{"compound": "formation of PtO(CH3)2 and N2 from Pt(CH3)2 and N2O by gas-phase O-atom transfer", "method": "ωB97M-V//ωB97X-D3(BJ)", "κ_Eck at 100 °C for the highest-lying TS": 1.6, "κ_Eck at 200 °C for the highest-lying TS": 1.3, "κ_Eck at 300 °C for the highest-lying TS": 1.2, "κ_Eck at 400 °C for the highest-lying TS": 1.1}
{"compound": "gas-phase reaction Hf(CH3)2Cp2 + B(OH)(OSiH3)2 → Hf(OB(OSiH3)2)(CH3)Cp2 + CH4", "system": "second reactant: a molecular model of boron's hydroxyl; surface modeled: silica", "method": "ωB97M-V//ωB97X-D3(BJ)", "κ_Eck at 100 °C for the highest-lying TS": 1.3, "κ_Eck at 200 °C for the highest-lying TS": 1.2, "κ_Eck at 300 °C for the highest-lying TS": 1.1, "κ_Eck at 400 °C for the highest-lying TS": 1.1}
{"compound": "gas-phase abstraction Ni(tmeda)Cl2 + H → Ni(CH3N(CH2)CH2CH2N(CH3)CH3)Cl2 + H2", "system": "tmeda: tetramethylethylenediamine", "method": "ωB97M-V//ωB97X-D3(BJ)", "remark": "spin-contaminated", "κ_Eck at 100 °C for the highest-lying TS": 6.7, "κ_Eck at 200 °C for the highest-lying TS": 2.9, "κ_Eck at 300 °C for the highest-lying TS": 2, "κ_Eck at 400 °C for the highest-lying TS": 1.6}
{"compound": "gas-phase reaction Zr(N(CH3)2)4 + cyclo[OSiH2OSiH2] → Zr(OSiH2OSiH2N(CH3)2)(N(CH3)2)3", "system": "second reactant: a molecular model of a siloxane ring of two Si; surface modeled: silica", "method": "ωB97M-V//ωB97X-D3(BJ)", "κ_Eck at 100 °C for the highest-lying TS": 1, "κ_Eck at 200 °C for the highest-lying TS": 1, "κ_Eck at 300 °C for the highest-lying TS": 1, "κ_Eck at 400 °C for the highest-lying TS": 1}
{"compound": "gas-phase reaction Ru(C2H5)Cp(CO)2 + cyclo[OSiH2OSiH2OSiH2OSiH2] → Ru(OSiH2OSiH2OSiH2OSiH2CH2CH3)Cp(CO)2", "system": "second reactant: a molecular model of a siloxane ring of four Si; surface modeled: silica", "method": "ωB97M-V//ωB97X-D3(BJ)", "κ_Eck at 100 °C for the highest-lying TS": 1, "κ_Eck at 200 °C for the highest-lying TS": 1, "κ_Eck at 300 °C for the highest-lying TS": 1, "κ_Eck at 400 °C for the highest-lying TS": 1}
{"compound": "reaction of Ga(CH3)3 with HCl to form Ga(CH3)2Cl and CH4 in the gas phase", "method": "ωB97M-V//ωB97X-D3(BJ)", "κ_Eck at 100 °C for the highest-lying TS": 1.6, "κ_Eck at 200 °C for the highest-lying TS": 1.3, "κ_Eck at 300 °C for the highest-lying TS": 1.2, "κ_Eck at 400 °C for the highest-lying TS": 1.2}
{"compound": "Mo(CO)5 + HI → MoHI(CO)5 (gas phase, oxidative addition)", "method": "ωB97M-V//ωB97X-D3(BJ)", "κ_Eck at 100 °C for the highest-lying TS": 1, "κ_Eck at 200 °C for the highest-lying TS": 1, "κ_Eck at 300 °C for the highest-lying TS": 1, "κ_Eck at 400 °C for the highest-lying TS": 1}
{"compound": "the gas-phase ligand exchange BBr3 + SiH2Cl2 → BBr2Cl + SiH2BrCl", "method": "ωB97M-V//ωB97X-D3(BJ)", "κ_Eck at 100 °C for the highest-lying TS": 1, "κ_Eck at 200 °C for the highest-lying TS": 1, "κ_Eck at 300 °C for the highest-lying TS": 1, "κ_Eck at 400 °C for the highest-lying TS": 1}